r²SCAN+rVV10 predicts that Ti5Fe2Ru8Sn2Si3(11-26) (R-3m, rhombohedral) has a surface energy of 2.9 J/m².
r²SCAN+rVV10 predicts that AgS3 (silver sulfide) (C2, monoclinic) has a net magnetization of 0.0 μ_B/atom.
r2SCAN gives the (100) surface of Hf7WO16 (P1) a surface energy of 1.5 J/m².
r2SCAN gives KBC6H2 (C2/m, monoclinic) an average volume per atom of 14 Å3/atom.